{"formula": "intermetallic Ca5LaAg4Ga2", "sg": "No. 65", "case": "closely spaced impurity pair", "xc": "PBEsol", "DOS near EF (about ±0.4 eV) [states/eV per atom]": 0.683}
{"formula": "intermetallic MgPtIn4", "sg": "No. 140", "xc": "MACE-MPA-0 (machine-learned potential)", "atomic volume [Å^3/atom]": 22.5}
{"formula": "intermetallic TiTaWRu", "sg": "No. 99", "case": "neutral vacant titanium site, 32-atom simulation cell, with respect to the elemental phases", "xc": "r2SCAN", "ΔEf [eV]": 4.81}
{"formula": "PtPdTe3S", "case": "sheet", "xc": "vdW-DF-cx", "remark": "doubtful", "WF [eV]": 4.35}
{"formula": "lead hafnium niobium oxide (Pb2HfNbO6)", "sg": "No. 225", "xc": "HSE06", "remark": "doubtful: it includes the strain energy of another functional's geometry", "ΔHf [eV per atom]": -2.30}
{"formula": "InSiTe3", "sg": "P-31m", "case": "Bi substituting for Si, 25% Bi", "xc": "r²SCAN+D3(BJ)", "lattice parameter a [Å]": 7.182, "c [Å]": 7.229, "mean dopant-site bond length (CN = 4) [Å]": 2.894, "ΔV_atom/V_atom [%]": 3.291}
{"formula": "scandium hafnium telluride (ScHfTe4)", "sg": "No. 10", "xc": "LDA", "DOS near EF (about ±0.2 eV) [states/eV per atom]": 0.368}
{"formula": "YSc3C2S2", "sg": "No. 156", "case": "neutral carbon self-interstitial, simulation box of 32 atoms", "xc": "r2SCAN", "greatest distance moved by any host atom [Å]": 0.617}
{"formula": "scandium gallium nitride (Sc5GaN6)", "sg": "No. 12", "case": "(010) surface, film thickness 4.7 Å", "xc": "HSE06", "electron affinity (EA) [eV]": 2.96}
{"formula": "RhPd7", "sg": "Fm-3m", "case": "neutral Rh vacancy, 32-atom cell, Rh-rich", "xc": "PBEsol", "ΔEf [eV]": 1.36}
{"formula": "intermetallic CaYAgCu", "sg": "No. 216", "case": "lead-for-silver substitution, 1-in-8 replacement", "xc": "SG4", "DOS near EF (about ±0.4 eV) [states/eV per atom]": 0.663}
{"formula": "scandium copper selenide (ScCuSe2)", "case": "(110) surface slab, approximately 11 Å thick, indexed in the unit cell of the ordered structure", "xc": "HSE06", "ionization potential (IP) [eV]": 5.70}